chromium(III) oxychloride, 2D sheet, uniaxial ΔL/L0 = -1% along the in-plane direction orthogonal to a shortest lattice vector by r²SCAN → transverse strain in the plane 0.165 %